Simulation summary

crystal; theory; d(Sn-C) to the leaving ligand in the reactant [Å]; total Mayer-Wiberg bond order to the leaving ligand; relaxed force constant of the bond that breaks [N/m]; Bader charge of the leaving ligand in the reactant [e]; D_e (frozen fragment geometries) [kJ mol⁻¹]
the gas-phase reaction SnMe2F2 → SnMeF2 + Me; PBE0-D3(BJ); 2.116; 0.87; 228; -0.29; 326
the gas-phase reaction SnMe3(NEtMe) → SnMe2(NEtMe) + Me; PBE0-D3(BJ); 2.152; 0.84; 206; -0.39; 318
gas-phase reaction Sn(CH2Ph)Cl3 → SnCl3 + CH2Ph; PBE0-D3(BJ); 2.147; 0.81; 190; -0.21; 275
gas-phase reaction Sn(iBu)Cl3 → SnCl3 + iBu; PBE0-D3(BJ); 2.133; 0.85; 207; -0.19; 306